DFT results

PBE0-D3(BJ)//ωB97X-D3(BJ) predicts that the process e⁻ + TaF2(OH) → TaF2 + OH⁻ (dissociative attachment, gas phase) (remark: not checked against measurements; a ground state's spin is unsure) has a thermodynamic threshold energy at 0 K of 3.74 eV.

B2GP-PLYP-D3(BJ)//ωB97X-D3(BJ) predicts that electron-attachment-induced OH loss from gas-phase AsH2(OH) giving AsH2⁻ (remark: not checked against measurements) has a thermodynamic threshold energy at 0 K of 2.10 eV.

PBE0-D3(BJ)//ωB97X-D3(BJ) gives the gas-phase dissociative ionization e⁻ + WH2Cl4 → WHCl4 + H⁺ + 2 e⁻ (remark: not checked against measurements) a thermodynamic threshold energy at 0 K of 15.55 eV.

PBE0-D3(BJ)//ωB97X-D3(BJ) predicts that the gas-phase dissociative ionization e⁻ + Mo(NtBu)2H → Mo(NtBu)2⁺ + H + 2 e⁻ (remark: not checked against measurements) has a thermodynamic threshold energy at 0 K of 9.16 eV.